DFT results

Cs2RbKCl2F2 (space group P2/m)
functional: r²SCAN+D3(BJ)
remark: doubtful: the cell and its end members may not have kept one structure
energy of mixing from Cs2RbKF4 and Cs2RbKCl4 in the P2/m structure: 116.0 meV/atom